formula  space group  case  method  remark  result  measured
Li2Y2Zn15  R-3m  -  r²SCAN  -  density ρ 6.59 g cm⁻³; energy relative to competing phases -7 meV/atom; cohesive energy 2.06 eV atom⁻¹; electronic density of states at the Fermi level N(EF) 0.32 per eV per atom  -
CaIrAl4Si2  P4/mmm  (101) surface  r²SCAN  -  workfunction 3.41 eV  -
monoclinic TeS₄O₁₄  P2₁/c  neutral vacant oxygen site (VO), in the oxygen-rich limit  r2SCAN+rVV10  -  E_form 1.82 eV  -
SrGaSn  P63/mmc  (0001) surface  r²SCAN  -  surface formation energy 0.80 J/m^2  -
orthorhombic RuSb  Pnma  (011) facet  PBEsol  -  surface formation energy 1.45 J/m^2  -
trigonal HfMg₂N₂  P3̄m1  -  r2SCAN+rVV10  -  volume per atom 13.3 A^3/atom  -
ScGe3  Cmcm  (131) surface  r2SCAN+rVV10  -  workfunction 4.25 eV  -
monoclinic sodium zinc pyrophosphate (Na₂ZnP₂O₇)  P2₁/c  -  r²SCAN  -  density ρ 3.02 g cm⁻³; energy relative to competing phases 30 meV/atom; cohesive energy 4.83 eV atom⁻¹  -
trigonal Bi₂SrO₆  P3̄1m  -  r2SCAN for the defects, against the other code's G0W0 band edges  -  p-type Fermi-level pinning energy relative to the G₀W₀ valence band maximum 2.11 eV; n-type doping limit below the G0W0 CBM -0.96 eV  -
zincblende magnesium sulfide  -  -  r2SCAN+rVV10  -  formation energy per atom -1.64 eV atom⁻¹  MgS (Fm-3m): formation enthalpy = -346 kJ/mol (298.15 K)
Ag3SnTe3  R-3  (2-1-13) surface  r²SCAN  -  surface formation energy 0.19 J/m^2  -
rhombohedral Ga₂Zn₂O₅  R3m  -  r²SCAN  without LO-TO splitting  highest Γ-point phonon frequency 679 cm^-1  -